HSE predicts that Ga-site vanadium in indium gallium zinc oxide InGaZnO4 [#10] (Ga and Zn ordered in rows, charge 0, spin 1, about Cs symmetry, nucleus: V with 5 O at 1.89 to 2.14 Å, part of the defect and with the most spin) (remark: transition-metal guests' couplings missed their lab check; the orbital term is left out, and may be large) has a ⁵¹V principal hyperfine parameter A_ii closest to zero of -53.5 MHz, an intermediate-magnitude principal value of the ⁵¹V hyperfine tensor of -153 MHz, a principal ⁵¹V hyperfine coupling constant of largest magnitude of -160 MHz and an isotropic hyperfine coupling of vanadium-51 due to core polarisation of -235 MHz.